DFT results

According to MACE-MPA-0 (machine-learned potential), HfGe$_{2}$ (Cmcm, #63) (-1% strain applied along the [001] axis) (remark: without LO-TO splitting) has a highest zone-center phonon frequency of 221 cm-1.